First-principles data

| Formula | System | Method | Remark | Binding energy (positive if bound) relative to interstitial H 8.6 Å into the Si0.75Ge0.25 (Fermi level at the VBM of Si0.75Ge0.25) [eV] | Binding energy (positive if bound) relative to interstitial H 8.6 Å into the Si0.75Ge0.25 (Fermi level at mid-gap of Si0.75Ge0.25) [eV] | Binding energy (positive if bound) relative to interstitial H 8.6 Å into the Si0.75Ge0.25 (Fermi level at the CBM of Si0.75Ge0.25) [eV] |
|---|---|---|---|---|---|---|
| Ge dangling bond (backed by two Si and one Ge) with added H near the interface of SiO2 on relaxed Si0.75Ge0.25(001) | 1.4 Å into the Si0.75Ge0.25 from interface 1 | DFT (r2SCAN) | one site in one model; a lower structure may be missing; the same calculation in HSE06 missed its lab check | 1.93 | 2.24 | 1.78 |